According to hybrid DFT (HSE06), the (11-20) surface of Mg2HgZnS4 (magnesium mercury zinc sulfide) [#156] (film 8.0 angstroms in thickness) has an EA of 3.6 eV.

At the hybrid DFT (HSE06) level, a neutral Se vacancy (site 2 of 3) in Y6ZnSe5 [C2/m] (36-atom cell, from the pure elements) (remark: doubtful: it includes the strain energy of another functional's geometry) shows an energy of formation of 4.5 eV.

At the DFT (PBEsol) level, the rutile molybdenum dioxide (110) surface (film 10.4 angstroms in thickness) shows a theoretical band gap of 0.0 eV.

At the HSEsol level, a neutral Cu-on-Ge antisite in CuGe [P63/mmc] (32-atom cell) shows a D(E) averaged from about 0.4 eV below to about 0.4 eV above EF of 0.266 states/eV per atom.

At the DFT (PBEsol) level, the (0001) surface of Ir2In3 [P-3m1] (22.0 Å film) shows a vacuum work function of 4.3 eV.

According to PBEsol+D3(BJ), In3BiSe [P21/m] (remark: doubtful: it includes the strain energy of another functional's geometry) has an E_form of -0.1 eV/atom.

According to DFT (PBEsol), the (001) surface of Sc5Si2Te2 [Cmce] (10.8 Å film) has a D(E) averaged from about 0.2 eV below to about 0.2 eV above EF of 1.028 states/eV per atom.

At the r2SCAN+SOC level, the (10-10) surface of Na3Ba3As2Bi [P-62m] (21.2 Å film) (remark: doubtful: it includes the strain energy of another functional's geometry) shows a surface energy σ of 0.6 J/m².